First-principles data

| formula | space group | method | cell volume per atom [Å³ per atom] |
|---|---|---|---|
| SnHgS2 | P-3m1 | r²SCAN | 26.7 |